Calculated properties

r2SCAN+rVV10 predicts that orthorhombic K2PoTe2 in Cmce has a mass density of 4.89 g/cc, an energy relative to competing phases of -30 meV per atom and a cohesion energy of 2.71 eV per atom.
PBE gives orthorhombic Ta2CN2 in Cmcm a mass density of 12.14 g/cc, an energy relative to competing phases of 492 meV per atom, a cohesion energy of 7.38 eV per atom and a total DOS at the Fermi energy of 0.13 per eV per atom.
BEEF-vdW gives tetragonal Mn4OSe3 in I-42m a mass density of 4.57 g/cc.
r2SCAN predicts that Fe2TaIn in Fm-3m (no spin) has a mass density of 12.07 g/cc and a cohesion energy of 4.76 eV per atom.
r2SCAN predicts that orthorhombic HfP2S6 in Fdd2 has a mass density of 2.88 g/cc, an energy relative to competing phases of -49 meV per atom and a cohesion energy of 4.23 eV per atom.
PBE predicts that NbPt2 in Cmcm (no spin) has a mass density of 16.45 g/cc, a cohesion energy of 6.71 eV per atom and a total DOS at the Fermi energy of 0.73 per eV per atom.
r2SCAN+rVV10 gives orthorhombic intermetallic CsKCa2Bi2 in Pmn2_1 a mass density of 4.71 g/cc, an energy relative to competing phases of 39 meV per atom and a cohesion energy of 2.73 eV per atom.
r2SCAN predicts that orthorhombic intermetallic GdCo2In in Pmma has a mass density of 8.79 g/cc, an energy relative to competing phases of 38 meV per atom, a cohesion energy of 4.24 eV per atom and a total DOS at the Fermi energy of 0.60 per eV per atom.
PBE predicts that trigonal YZrN2Cl in P3m1 has a mass density of 4.54 g/cc, an energy relative to competing phases of 10 meV per atom and a cohesion energy of 6.28 eV per atom.
r2SCAN gives tetragonal LiFeS2 (lithium iron sulfide) in I-42d a mass density of 2.67 g/cc, an energy relative to competing phases of -27 meV per atom and a cohesion energy of 3.99 eV per atom.
PBE predicts that WC-type ZrS in P-6m2 has a mass density of 5.72 g/cc, a cohesion energy of 6.29 eV per atom and a total DOS at the Fermi energy of 0.09 per eV per atom.
r2SCAN gives cubic Li2BeF4 (lithium beryllium fluoride) in Fd-3m a mass density of 2.85 g/cc and a cohesion energy of 4.82 eV per atom.
r2SCAN+rVV10 gives rhombohedral ZnInGaO4 (zinc indium gallium oxide) in R3m a mass density of 6.45 g/cc, an energy relative to competing phases of 24 meV per atom and a cohesion energy of 4.61 eV per atom. In experiments on ZnInGaO4 (R-3m), the density is 6.1 g/cm³ (single crystal, epitaxial film, X-ray reflectivity).
r2SCAN+rVV10 predicts that tetragonal BaFe2Se4 (barium iron selenide) in I4/m has a mass density of 5.31 g/cc, an energy relative to competing phases of -44 meV per atom and a cohesion energy of 4.28 eV per atom.
r2SCAN gives cubic NaLi2As (sodium lithium arsenide) in Fm-3m a mass density of 2.84 g/cc, an energy relative to competing phases of 18 meV per atom and a cohesion energy of 2.49 eV per atom.
r2SCAN predicts that orthorhombic ZnCl2 (zinc chloride) in Pnma has a mass density of 3.57 g/cc, an energy relative to competing phases of 58 meV per atom and a cohesion energy of 2.68 eV per atom. In experiments on ZnCl2 (phase not stated), the density is 2.91 g/cm³ (specific gravity) and the cohesive energy is 2.67 eV per atom.
r2SCAN gives monoclinic Bi2SiO5 in C2/c a mass density of 7.10 g/cc, an energy relative to competing phases of 65 meV per atom and a cohesion energy of 4.86 eV per atom.
r2SCAN gives trigonal BeAl2O4 (beryllium aluminum oxide) in P-3m1 a mass density of 3.68 g/cc, an energy relative to competing phases of 60 meV per atom and a cohesion energy of 6.36 eV per atom. Measurements on BeAl2O4 (chrysoberyl, Pnma) find a density of 3.73 g/cm³ (from specific gravity).
PBE gives CuBC4N4 in P-43m a mass density of 1.85 g/cc, an energy relative to competing phases of 472 meV per atom and a cohesion energy of 6.01 eV per atom. In the lab, CuBC4N4 (P-43m) shows a density of 1.849 g/cm³ (from X-ray cell).
r2SCAN+U gives rhombohedral NiOsF6 (nickel osmium fluoride) in R-3 a mass density of 6.13 g/cc.
r2SCAN predicts that monoclinic Na2Ti2TeO8 in C2/m has a mass density of 3.94 g/cc, an energy relative to competing phases of 20 meV per atom and a cohesion energy of 5.19 eV per atom.
PBE predicts that cubic K2MoCl6 (potassium molybdenum chloride) in Fm-3m has a mass density of 2.53 g/cc, an energy relative to competing phases of -40 meV per atom, a cohesion energy of 3.29 eV per atom and a total DOS at the Fermi energy of 0.80 per eV per atom.
r2SCAN gives tetragonal CuCo2O4 (copper cobalt oxide) in I4_1/amd a mass density of 6.35 g/cc, an energy relative to competing phases of -24 meV per atom and a cohesion energy of 4.72 eV per atom.
r2SCAN gives tetragonal Sr2NbMoO6 (strontium niobium molybdenum oxide) in I4/m a mass density of 5.89 g/cc, an energy relative to competing phases of -1 meV per atom and a cohesion energy of 6.19 eV per atom.
r2SCAN predicts that cubic Li3P (lithium phosphide) in Fm-3m has a mass density of 1.65 g/cc, an energy relative to competing phases of 38 meV per atom and a cohesion energy of 2.79 eV per atom. In the lab, Li3P (hexagonal, P63/mmc) shows a density of 1.43 g/cm³.
PBE gives trigonal CsKNaSb (cesium potassium sodium antimonide) in P-3m1 a mass density of 3.05 g/cc, an energy relative to competing phases of -6 meV per atom and a cohesion energy of 1.77 eV per atom.
r2SCAN+U predicts that ZnNi4O5 in C2/m has a mass density of 6.81 g/cc and an energy relative to competing phases of 25 meV per atom.
PBE gives Y2Hf5O13 in C2 a mass density of 8.65 g/cc, an energy relative to competing phases of 50 meV per atom and a cohesion energy of 7.51 eV per atom.
r2SCAN gives rhombohedral LuOCl in R-3m a mass density of 6.65 g/cc, an energy relative to competing phases of -94 meV per atom and a cohesion energy of 6.21 eV per atom.
r2SCAN+rVV10 gives trigonal Cs4Nb2O7 (cesium niobium oxide) in P-3m1 a mass density of 4.52 g/cc, an energy relative to competing phases of 71 meV per atom and a cohesion energy of 5.30 eV per atom.
r2SCAN predicts that monoclinic La3Os2O10 (lanthanum osmium oxide) in C2/m has a mass density of 8.04 g/cc, an energy relative to competing phases of -47 meV per atom and a cohesion energy of 6.30 eV per atom.
r2SCAN predicts that orthorhombic NaLiTa2O6 (sodium lithium tantalum oxide) in Pmn2_1 has a mass density of 7.17 g/cc, an energy relative to competing phases of 20 meV per atom and a cohesion energy of 6.46 eV per atom.